At the transition-state theory on rev-vdW-DF2//r²SCAN+rVV10 level, the reaction N-H* + HfCl4 → N-HfCl3* + HCl at a full inhibitor layer of 1,2,4-triazole (bound by triazole + NH2* → C2H2N3* + NH3; 3.4 per nm²), less one molecule per cell, on non-crystalline Si<sub>3</sub>N<sub>4</sub> with 4.3 surface NH<sub>2</sub> and 4.3 surface NH per square nanometer (1.16 nm² surface unit cell, gas-phase pressure of 10 Pa) (remark: not checked against measurements; an unconfirmed saddle; its edge-sharing tetrahedra may be unusually reactive; one patch of a glass that a learned potential made; the slab has a lower form; with estimated vibrations) shows a common logarithm of the net per-site reaction rate in s⁻¹ at 150 °C, competition from other reactions ignored of -14.9, a common logarithm of the net per-site reaction rate in s⁻¹ at 250 °C, competition from other reactions ignored of -9.7 and a common logarithm of the net per-site reaction rate in s⁻¹ at 350 °C, competition from other reactions ignored of -6.1. According to transition-state theory on optB88-vdW//r²SCAN+rVV10, the reaction O-H* + Ru(EtCp)(NC4H4) → O-Ru(EtCp)* + pyrrole (Ru(EtCp)(NC4H4) = (ethylcyclopentadienyl)(pyrrolyl)ruthenium) on methylated amorphous SiO2 (a model of SiOCH), with 2.8 Si-CH3 and 1.4 OH per nm² (1.45 nm² cell, gas at 10 Pa) (remark: r2SCAN+rVV10 missed its lab check on sticking probabilities; one patch of a glass that a learned potential made; the slab may have a lower form) has a common logarithm of the net per-site reaction rate in s⁻¹ at 150 °C, competition from other reactions ignored of -6.0, a common logarithm of the net per-site reaction rate in s⁻¹ at 250 °C, competition from other reactions ignored of -4.1, a common logarithm of the net per-site reaction rate in s⁻¹ at 350 °C, competition from other reactions ignored of -2.9 and a common logarithm of the net per-site reaction rate in s⁻¹ at 450 °C, competition from other reactions ignored of -2.2. According to transition-state theory on rev-vdW-DF2//r²SCAN+rVV10, the reaction MoCl5 → MoCl4* + Cl* at a full inhibitor layer of butylphosphonic acid (bound by BuPO3H2 + OH* → PC4H10O3* + H2O; 5.4 per nm²), less one molecule per cell, on amorphous Al<sub>2</sub>O<sub>3</sub> surface with an OH density of 7.2 nm⁻² (1.11 nm² surface unit cell, gas-phase pressure of 10 Pa) (remark: not checked against measurements; a surface atom is drawn up, over an unknown barrier; an unconfirmed saddle; one patch of a glass that a learned potential made; the product can fall back, so it assumes a further step that takes 1 s; the reference layer relaxed to a lower form; the slab has a lower form; with estimated vibrations) has a common logarithm of the net per-site reaction rate in s⁻¹ at 250 °C, competition from other reactions ignored of -12.0, a common logarithm of the net per-site reaction rate in s⁻¹ at 400 °C, competition from other reactions ignored of -9.9 and a common logarithm of the net per-site reaction rate in s⁻¹ at 550 °C, competition from other reactions ignored of -9.9. At the transition-state theory on rev-vdW-DF2//r²SCAN+rVV10 level, the reaction [C4H7O]* + HfCp(NMe2)3 → NMe2* + [C4H7O]Hf(C5H5)(NMe2)2* (HfCp(NMe2)3 = (cyclopentadienyl)tris(dimethylamido)hafnium) at a full inhibitor layer of butanal (bound by butanal → C4H7O* + ½ H2; 3.8 per nm²) on clean (0001) surface of ruthenium (1.57 nm² surface unit cell, gas-phase pressure of 10 Pa) (remark: not checked against measurements; a product has no bond to the surface, and might desorb; an unconfirmed saddle; with estimated vibrations) shows a common logarithm of the net per-site reaction rate in s⁻¹ at 150 °C, competition from other reactions ignored of -32.4, a common logarithm of the net per-site reaction rate in s⁻¹ at 250 °C, competition from other reactions ignored of -27.5 and a common logarithm of the net per-site reaction rate in s⁻¹ at 350 °C, competition from other reactions ignored of -24.2. According to transition-state theory on r²SCAN+rVV10, the reaction HfCl4 → HfCl3* + Cl* on clean (110) surface of molybdenum (1.12 nm² surface unit cell, gas-phase pressure of 10 Pa) (remark: this method missed its lab check on sticking probabilities; an unconfirmed saddle; the product can fall back, so it assumes a further step that takes 1 s; the product is barely a minimum; with estimated vibrations) has a common logarithm of the net per-site reaction rate in s⁻¹ at 150 °C, competition from other reactions ignored of -0.6, a common logarithm of the net per-site reaction rate in s⁻¹ at 250 °C, competition from other reactions ignored of -0.5, a common logarithm of the net per-site reaction rate in s⁻¹ at 350 °C, competition from other reactions ignored of -0.4 and a common logarithm of the net per-site reaction rate in s⁻¹ at 450 °C, competition from other reactions ignored of -0.3. At the transition-state theory on optB88-vdW//r²SCAN+rVV10 level, the reaction HfCl4 → HfCl3* + Cl* at a full inhibitor layer of diethyl sulfide (bound by Et2S → C4H9S* + ½ H2; 2.7 per nm²) on clean (111) surface of copper (1.48 nm² surface unit cell, gas-phase pressure of 10 Pa) (remark: not checked against measurements; a higher saddle may lie on the way; the inhibitors move aside, over an unknown barrier; the product can fall back, so it assumes a further step that takes 1 s; with estimated vibrations) shows a common logarithm of the net per-site reaction rate in s⁻¹ at 150 °C, competition from other reactions ignored of -6.7, a common logarithm of the net per-site reaction rate in s⁻¹ at 250 °C, competition from other reactions ignored of -7.8 and a common logarithm of the net per-site reaction rate in s⁻¹ at 350 °C, competition from other reactions ignored of -8.5. At the transition-state theory on r²SCAN+rVV10 level, the reaction [C5H13O2Si]* + Ru(tmm)(CO)3 → [C5H13O2Si]Ru(tmm)(CO)2* + CO (Ru(tmm)(CO)3 = tricarbonyl(trimethylenemethane)ruthenium) at a full inhibitor layer of trimethoxy(propyl)silane (bound by Si(nPr)(OMe)3 + H* → SiC5H13O2* + CH4O; 1.8 per nm²) on TiN(111), with a full layer of O in the places of the next N, and H on one O in three (1.62 nm² cell, gas at 10 Pa) (remark: not checked against measurements; with estimated vibrations) shows a common logarithm of the net per-site reaction rate in s⁻¹ at 150 °C, competition from other reactions ignored of -18.5, a common logarithm of the net per-site reaction rate in s⁻¹ at 250 °C, competition from other reactions ignored of -15.1 and a common logarithm of the net per-site reaction rate in s⁻¹ at 350 °C, competition from other reactions ignored of -12.7. According to transition-state theory on optB88-vdW//r²SCAN+rVV10, the reaction Mo(CO)5* + H2 → Mo(CO)5(H2) (which leaves the surface) on Cu2O(100) with 5.6 bridging OH per nm² (a model of copper's native oxide), carrying the product of Mo(CO)6 → Mo(CO)5* + CO (1.43 nm² surface unit cell, gas-phase pressure of 10 Pa) (remark: not checked against measurements; a structure isn't fully relaxed; an upper limit; the final products' energy is unknown) has a common logarithm of the net per-site reaction rate in s⁻¹ at 150 °C, competition from other reactions ignored of -4.8, a common logarithm of the net per-site reaction rate in s⁻¹ at 250 °C, competition from other reactions ignored of -3.2, a common logarithm of the net per-site reaction rate in s⁻¹ at 350 °C, competition from other reactions ignored of -2.0 and a common logarithm of the net per-site reaction rate in s⁻¹ at 450 °C, competition from other reactions ignored of -1.2. According to transition-state theory on rev-vdW-DF2//r²SCAN+rVV10, the reaction O-H* + Hf(NMe2)4 → O-Hf(NMe2)3* + HNMe2 (Hf(NMe2)4 = tetrakis(dimethylamido)hafnium) at a full inhibitor layer of ethanol (bound by EtOH + OH* → C2H5O* + H2O; 5.9 per nm²) on amorphous HfO<sub>2</sub> surface with an OH density of 6.7 nm⁻² (1.19 nm² surface unit cell, gas-phase pressure of 10 Pa) (remark: not checked against measurements; a lower path may exist; from a constrained structure, not a true saddle; one patch of a glass that a learned potential made; the final products' energy is unknown; with estimated vibrations) has a common logarithm of the net per-site reaction rate in s⁻¹ at 150 °C, competition from other reactions ignored of -50.9, a common logarithm of the net per-site reaction rate in s⁻¹ at 250 °C, competition from other reactions ignored of -42.2 and a common logarithm of the net per-site reaction rate in s⁻¹ at 350 °C, competition from other reactions ignored of -36.3. At the transition-state theory on optB88-vdW//r²SCAN+rVV10 level, the reaction Hf(NMe2)4 → C8H23HfN4* + H* (by C-H scission; Hf(NMe2)4 = tetrakis(dimethylamido)hafnium) at a full inhibitor layer of CF3COOH (bound by CF3COOH → C2OF3* + O* + ½ H2; 3.4 per nm²), less one molecule per cell, on clean (110) surface of tungsten (1.48 nm² surface unit cell, gas-phase pressure of 10 Pa) (remark: not checked against measurements; a product has no bond to the surface, and might desorb; assumes that the H is carried off; the adsorbed precursor is ionized, so this holds only at about one per cell; with estimated vibrations) shows a common logarithm of the net per-site reaction rate in s⁻¹ at 150 °C, competition from other reactions ignored of 4.1, a common logarithm of the net per-site reaction rate in s⁻¹ at 250 °C, competition from other reactions ignored of 4.1 and a common logarithm of the net per-site reaction rate in s⁻¹ at 350 °C, competition from other reactions ignored of 4.0.